Within HSE06, a defect pair of a missing nitrogen atom and manganese substituting for gallium in GaN (lowest formation energy configuration for each q) (remark: not checked against measurements) is found to have a change in formation energy at a hydrostatic volume change of -1.5% (charge 0) of -11 meV, a change in formation energy at a hydrostatic volume change of +1.5% (charge 0) of -5 meV, a change in formation energy at -2% biaxial strain in the (001) plane (charge 0) of -74 meV, a change in formation energy at +2% biaxial strain in the (001) plane (charge 0) of -48 meV, a change in formation energy at -1% strain under uniaxial stress along [100] in the most favourable orientation (charge 0) of -8 meV and a change in formation energy at +1% strain under uniaxial stress along [100] in the most favourable orientation (charge 0) of -3 meV.